Calculated properties

When monoclinic Li1 Na3 O6 Sn2 (C2/m) is calculated with r2SCAN + spin-orbit coupling, the r²SCAN energy gap with spin-orbit interaction is 3.64 eV.
We ran r2SCAN + spin-orbit coupling on monoclinic C16H14N4S2 (Pc) and found that its r²SCAN energy gap with spin-orbit interaction is 3.16 eV.